First-principles data

formula, symmetry, theory, result
Rb2MoBr2F4, I4/mmm, r2SCAN+U+rVV10 shifted to the HSE06 gap, refractive index at 589 nm (E ⊥ c) 1.62; refractive index n_c at 589 nm 1.81
Li2ZnGeO4, Pc, DFT-r2SCAN, number of 3d electrons per zinc atom in filled states 9.9; normalized first moment of the occupied Zn 3d projected density of states about the VBM -3.73 eV; number of 4s electrons per germanium atom in filled states 0.5; normalized first moment of the occupied Ge 4s projected density of states about the VBM -6.56 eV; number of 4p electrons per germanium atom in filled states 1.0; normalized first moment of the occupied Ge 4p projected density of states about the VBM -3.63 eV